First-principles data

Task: estimate the rev-vdW-DF2 result for SnReSe4 (P-6m2) (+0.8% biaxial strain in the (0001) plane).
Answer: cell length a 3.614 angstrom, lattice constant c 12.29 angstrom, crystal density 7.415 g cm⁻³, average nearest-neighbour interatomic distance 2.655 angstrom, minimum first-shell distance around Re 2.574 angstrom and longest Re bond length in the first coordination shell 2.574 angstrom

Q: What does PBE give for ordered W0.5Mo0.5Ru3 (P-6m2) (-1% uniaxial strain along [0001])?
A: The cell length a is 5.514 angstrom, the lattice constant c is 4.317 angstrom, the crystal density is 12.95 g cm⁻³, the average nearest-neighbour interatomic distance is 2.681 angstrom, the minimum first-shell distance around Mo is 2.680 angstrom and the longest Mo bond length in the first coordination shell is 2.757 angstrom.

Q: What does PBE give for Zr2PtNiSn2 (R3m)?
A: The cell length a is 4.447 angstrom, the lattice constant c is 21.78 angstrom, the crystal density is 8.995 g cm⁻³, the average nearest-neighbour interatomic distance is 2.682 angstrom, the minimum first-shell distance around Ni is 2.645 angstrom and the longest Ni bond length in the first coordination shell is 2.709 angstrom.

Task: estimate the PBEsol result for ordered PbSe0.75Te0.25 (C2/m) (+1.5% biaxial strain in the (100) plane).
Answer: cell length a 14.29 angstrom, b lattice parameter 4.441 angstrom, lattice constant c 7.683 angstrom, crystal density 8.259 g cm⁻³, average nearest-neighbour interatomic distance 3.086 angstrom and minimum first-shell distance around Se 3.068 angstrom